Q: What does LAK give for Y5Ge3C in P63/mcm, no. 193 (structure optimized with r2SCAN)?
A: The average Fermi velocity is 2.38 ×10⁵ m/s.

Task: estimate the r2SCAN meta-GGA result for delafossite CoPdO2 in R-3m (r2SCAN structure).
Answer: average Fermi velocity 6.77 ×10⁵ m/s

Q: What does r2SCAN meta-GGA give for CaRh2Ge2 in I4/mmm, no. 139 (structure optimized with r2SCAN)?
A: The average Fermi velocity is 7.15 ×10⁵ m/s.

Task: estimate the r2SCAN meta-GGA result for AlB2-type YB2 (structure optimized with r2SCAN).
Answer: average Fermi velocity 6.76 ×10⁵ m/s

Task: estimate the r2SCAN meta-GGA result for Lu5Au2Te2 in Cmce (r2SCAN structure, axes b < c < a) (remark: without dispersion, so weakly bound layers or chains may lie too far apart).
Answer: average Fermi velocity 1.90 ×10⁵ m/s

Q: What does DFT (PBEsol) give for YOsB4 in Pbam, no. 55 (after r2SCAN structural relaxation, unit cell with c < a < b)?
A: The average Fermi velocity is 4.98 ×10⁵ m/s.

Q: What does HSE06 hybrid DFT give for Nb5Se4 in I4/m, no. 87 (structure optimized with r2SCAN)?
A: The average Fermi velocity is 4.81 ×10⁵ m/s.

Task: estimate the HSE06 hybrid DFT result for La2CCl in R-3m, no. 166 (structure optimized with r2SCAN).
Answer: average Fermi velocity 6.39 ×10⁵ m/s